Relaxed structures from a DFT study of these cases:
- rutile TiO2 with 2 Lu for Ti and 1 O vacancy in 8 formula units; lowest arrangement found, stress-free
- anatase TiO2 with 2 Lu for Ti and 1 O vacancy in 8 formula units; lowest arrangement found, stress-free
- α-PbO2-type TiO2 with 2 Lu for Ti and 1 O vacancy in 8 formula units; lowest arrangement found, stress-free
- brookite TiO2 with 2 Lu for Ti and 1 O vacancy in 8 formula units; lowest arrangement found, stress-free

They can include metastable forms, forms that only their symmetry keeps from distorting, and reference structures, such as a clean host or a free molecule. Many lattices were held, and may come from another functional. Learned potentials proposed many of the starting structures, and made any amorphous part.

A crystal, started in the columbite structure (2 Lu, 15 O and 6 Ti atoms), loosely relaxed in PBEsol with the lattice free:
23
Lattice="0.1524 0.1076 5.032 4.6675 5.3054 0.2611 -4.7015 5.3328 -0.0196" pbc="T T T"
O 1.328 2.864 0.225
O 3.633 4.686 0.596
O -1.188 7.219 0.666
Ti -2.702 3.787 0.776
O -1.008 4.529 0.905
Lu 0.096 1.206 1.138
Ti 0.019 6.129 1.484
Ti 2.479 3.602 1.564
O -3.571 4.792 2.084
O 1.513 7.484 2.13
O 1.342 4.833 2.304
O 1.293 2.274 2.75
O -1.15 8.615 3.147
O -0.886 5.907 3.163
O 3.69 6.035 3.2
Ti 2.173 6.954 3.87
Ti -0.002 9.885 3.882
Lu 0.199 4.071 3.987
Ti -2.102 7.057 3.994
O 1.174 8.513 4.583
O -3.179 5.646 4.689
O -1.214 2.488 4.759
O 1.217 5.813 4.876

A crystal, started in the columbite structure (2 Lu, 15 O and 6 Ti atoms), relaxed in PBEsol with the lattice free:
23
Lattice="0.2766 0.2853 4.9834 4.8629 5.1581 0.5661 -4.9264 5.1948 0.0665" pbc="T T T"
O -1.035 2.2 0.474
O -1.183 7.359 0.531
O -1.212 4.788 0.604
O 3.539 4.87 0.855
O 1.275 7.61 1.178
Ti 0.414 1.165 1.298
Ti 0.059 6.106 1.366
Ti -2.361 3.61 1.471
Ti 2.447 3.526 1.627
O -3.676 4.697 2.126
O 1.175 4.749 2.184
O 1.412 2.134 2.624
O -0.91 5.922 3.015
O -1.759 3.137 3.125
O -1.393 8.489 3.178
O 4.066 5.925 3.411
Lu 0.164 4.087 3.996
Ti -2.079 6.908 4.102
Lu 0.151 9.362 4.494
O 1.362 5.853 4.692
Ti 3.038 6.602 4.746
O -3.418 5.767 4.799
O 1.648 3.007 5.199

A crystal, started in the columbite structure (2 Lu, 15 O and 6 Ti atoms), loosely relaxed in r2SCAN+rVV10 with the lattice free:
23
Lattice="0.2765 0.2674 4.9911 4.8509 5.1723 0.5482 -4.9106 5.2076 0.0464" pbc="T T T"
O -1.037 2.175 0.465
O -1.186 7.346 0.489
O -1.17 4.751 0.624
O 3.545 4.856 0.809
O 1.247 7.649 1.169
Ti 0.408 1.162 1.302
Ti 0.046 6.117 1.356
Ti -2.356 3.607 1.468
Ti 2.447 3.555 1.612
O -3.642 4.732 2.119
O 1.208 4.795 2.188
O 1.371 2.18 2.628
O -0.926 5.915 3.009
O -1.788 3.125 3.137
O -1.361 8.494 3.13
O 4.049 5.916 3.376
Lu 0.17 4.081 3.974
Ti -2.094 6.939 4.059
Lu 0.193 9.341 4.463
O 1.355 5.862 4.685
Ti 3.035 6.588 4.715
O -3.393 5.77 4.785
O 1.647 3.023 5.196

A crystal, started in the columbite structure (2 Lu, 15 O and 6 Ti atoms), loosely relaxed in LDA with the lattice free:
23
Lattice="0.2472 0.2992 4.9228 4.8667 5.0975 0.5481 -4.8704 5.072 0.1132" pbc="T T T"
O 1.377 2.632 0.238
O -1.028 2.21 0.478
O -1.21 4.791 0.519
O -1.148 7.265 0.616
O 3.54 4.837 0.88
O 1.319 7.514 1.103
Ti 0.397 1.152 1.312
Ti -2.348 3.597 1.417
Ti 0.119 5.996 1.355
Ti 2.488 3.436 1.621
O 1.192 4.671 2.144
O -3.669 4.587 2.18
O 1.399 2.108 2.638
O -1.723 3.1 3.046
O -0.9 5.794 2.955
O -1.346 8.298 3.222
O 4.05 5.864 3.38
Lu 0.182 4.005 3.927
Ti -2.016 6.704 4.16
Lu 0.17 9.203 4.51
O 1.356 5.776 4.616
Ti 3.016 6.549 4.696
O -3.391 5.603 4.821
